Simulation summary

Crystal & Symmetry & System & Functional & Remark & Result & experimental value \\
\hline
HfMnAu$_4$ & #123 & Hf-site Sc (ScHf), 1 of 4 replaced & GGA-PBEsol & - & ΔE$_{sub}$ -0.81 eV & - \\
AgAl5 & P-3m1 & Ni substituting for Al (site 1 of 3), 1 in 20 & TM & doubtful & near-Fermi-level density of states (DOS, window half-width ≈ 0.4 eV) 0.327 states/eV per atom & - \\
Heusler TiCu$_2$In & - & neutral Ti-on-Cu antisite defect (TiCu), pure-element reservoirs, 32-atom supercell & PET-OMat-S (machine-learned potential) & - & defect formation enthalpy ΔH$_f$ 0.65 eV & - \\
Mg$_3$Y$_3$PdCuGa & #174 & Cu-site Cd (CdCu), Cd doping level: 16.7% & GGA-PBEsol & - & near-Fermi-level density of states (DOS, window half-width ≈ 0.4 eV) 0.718 states/eV per atom & - \\
Pt$_5$Ag$_3$ & #12 & Ag-site Li (LiAg) (site 1 of 2), 1 of 9 replaced & HISS & - & near-Fermi-level density of states (DOS, window half-width ≈ 0.4 eV) 0.517 states/eV per atom & - \\
ZrOsAs(10$\bar{1}$0) slab & #189 & t$_{film}$ = 17.0 Å & HSE06 hybrid DFT & - & calculated bandgap energy 0.00 eV & bulk ZrOsAs (C22 (Fe2P type), P-62m): band gap 0 eV (a metal, no gap) \\
TiVC(11$\bar{2}$0) slab & #160 & t$_{film}$ = 7.5 Å & r2SCAN meta-GGA & - & work function 3.12 eV & - \\
Hf3Si & I4/mmm & neutral Hf vacancy (site 2 of 2), 36-atom cell, Hf-rich & DFT-LDA & doubtful: it includes the strain energy of another functional's geometry & defect formation enthalpy ΔH$_f$ 1.56 eV & - \\